Task: estimate the r2SCAN+D3(BJ) result for HfS₃SeW (R3m).
Answer: formation energy per atom -1.17 eV atom⁻¹

Task: estimate the DFT-HSE06 result for C₂Pd₂Pt (C2) ((010)-plane biaxial strain: -4.5%, cell clamped out of plane).
Answer: calculated band-gap energy 0.00 eV

Task: estimate the DFT-HSE06 result for Bi₂ClS₃ScSe (Cm) (under biaxial strain of -0.75% in the (001) plane) (remark: doubtful: a label or description may not fit the structure that was computed).
Answer: calculated band-gap energy 2.53 eV

Task: estimate the DFT-r2SCAN result for Co₃NiSi₄Zr₄ (I-42m) (under biaxial strain of +1% in the (001) plane).
Answer: magnetization M 0.25 μB per atom

Task: estimate the PET-OMAD-S (machine-learned potential) result for C₂HfV₂ (C2/m) (C2/m-ordered).
Answer: formation energy per atom -0.58 eV atom⁻¹

Task: estimate the DFT-r2SCAN result for CoNiSi₂Zr₂ (R-3m).
Answer: density of states within about 0.2 eV of the Fermi energy 0.714 states/eV per atom

Q: What does DFT-r2SCAN give for Ti3Al (Pm-3n) (on the lattice of V3Al)?
A: The density of states within about 0.2 eV of the Fermi energy is 1.103 states/eV per atom.

Task: estimate the r2SCAN+D3(BJ) result for As₄Te₃ (R-3m).
Answer: average volume per atom 25.5 A^3/atom

Task: estimate the DFT (LDA) result for Ti6MoFe (I4/mmm) (+2.25% uniaxial strain along [001]).
Answer: density of states within about 0.2 eV of the Fermi energy 1.437 states/eV per atom

Task: estimate the DFT-PBEsol result for Pb₂SrTe₃ (P-3m1) (constrained to the SrSn₂Te₃ lattice).
Answer: compression modulus 50 GPa

Q: What does MVS give for S₃Se₂Sn₃Te (P3m1) (constrained to the Pt₃TeS₃Se₂ lattice)?
A: The density of states within about 0.2 eV of the Fermi energy is 0.052 states/eV per atom.

Q: What does BEEF-vdW give for BaV3O8 (C2/m)?
A: The density of states within about 0.4 eV of the Fermi energy is 0.279 states/eV per atom, the near-E_F spin polarization is 91.75 % and the maximum local spin moment is 0.874 μB.